Calculated properties

crystal  case  functional  remark  result
GaP  Ga vacancy, energetically preferred configuration in each charge state  DFT-r2SCAN  not checked against measurements  Ω_rel for q = -1 with E_F at the valence-band maximum -9.6 Å3; relaxation volume in charge state -1 with the Fermi level at the conduction band minimum -6.5 Å3; biaxial strain coefficient of the defect formation energy ((001) plane, tensile positive), lowest value over all orientations, charge state -1, Fermi energy at the valence-band edge 29 meV/%; upper bound over defect orientations of the formation energy change per unit tensile biaxial strain in the (001) plane, charge -1, Fermi level at VBM 76 meV/%; lowest slope of formation energy vs. tensile strain among defect orientations, uniaxial stress along [110], charge -1, Fermi level at the valence band maximum -15 meV/%; upper limit over orientations of the formation energy vs. tensile strain slope, uniaxial stress along [110], charge -1, Fermi energy at the valence band edge 44 meV/%
theta-Al2O3  aluminum–oxygen divacancy, energetically preferred configuration in each charge state  DFT-r2SCAN  not checked against measurements  Ω_rel for q = -1 with E_F at the valence-band maximum -2.6 Å3; relaxation volume in charge state -1 with the Fermi level at the conduction band minimum -9.8 Å3; dE_f/dε_∥ ((001) biaxial strain, tension positive, charge state -1, E_F = E_VBM) 191 meV/%; rate of change of formation energy with axial tensile strain, stress applied along [100] only, charge -1, electron chemical potential at the valence band maximum -15 meV/%